Task: estimate the r²SCAN+rVV10 result for NbTaS3Se [P3m1].
Answer: ρ 6.188 g/cm^3, average nearest-neighbor distance 2.492 Å, lattice constant a 3.397 Å, c-axis length 12.05 Å and average of the 6 shortest interatomic distances from the Nb site 2.533 Å

Task: estimate the r2SCAN result for NbSb2 [Immm].
Answer: ρ 7.595 g/cm^3, average nearest-neighbor distance 2.795 Å, lattice constant a 5.379 Å, cell length b 5.882 Å, c-axis length 9.299 Å and average of the 8 shortest interatomic distances from the Nb site 3.018 Å
Measurements on NbSb2 (monoclinic, C2/m) find a density of 8.22 g/cm³.

Task: estimate the r2SCAN result for LaCu [R-3m].
Answer: ρ 6.419 g/cm^3, average nearest-neighbor distance 2.766 Å, lattice constant a 4.330 Å, c-axis length 19.36 Å and average of the 6 shortest interatomic distances from the La site 3.049 Å

Q: What does r2SCAN give for Ti2NbMoN2 [P4mm]?
A: The ρ is 7.012 g/cm^3, the average nearest-neighbor distance is 2.036 Å, the average distance from Mo to the nearest atom is 2.042 Å and the average distance from Nb to the nearest atom is 2.117 Å.